DFT results

compound; space group; case; theory; remark; volume [Å³/atom]
MnFeNi2; C2/m; +2% uniaxial strain along [100]; DFT-PBE; not the ground state; 11.4
Fe2CoMnB4; #6; -; PET-OMat-S (machine-learned potential); -; 8.0